Calculated properties

formula; symmetry; case; theory; remark; result
2H-GaS; -; Br at the S position; r²SCAN+rVV10 with HSE06 band edges; -; "ε(+1/0) − E_v 1.68 eV; donor ionization energy (+1/0) 0.65 eV; acceptor ionization energy (0/−1) 1.93 eV; E_c − ε(0/−1) 0.40 eV"
monoclinic ZrO2; P21/c; In on Zr's site; DFT-HSE06; -; "acceptor ionization energy (0/−1) 0.59 eV; E_c − ε(0/−1) 4.62 eV"
HfZrO4; Pc; Ta on Hf's site next to a vacancy of O, an ordered alloy; DFT-HSE06; -; "total magnetization for charge state q = +3 0 Bohr magnetons; total magnetization for charge state q = +1 0 Bohr magnetons; total magnetization for charge state q = 0 1 Bohr magnetons; total magnetization for charge state q = -1 0 Bohr magnetons; total magnetization for charge state q = -2 1 Bohr magnetons; total magnetization for charge state q = -3 0 Bohr magnetons"
Sc2Pr2BaO7; P42/mnm, #136; missing Ba atom; r²SCAN with HSE06 band edges; "further charges may be stable; 4f levels left out"; "ε(−1/−2) − E_v 1.06 eV; E_c − ε(−1/−2) 4.11 eV"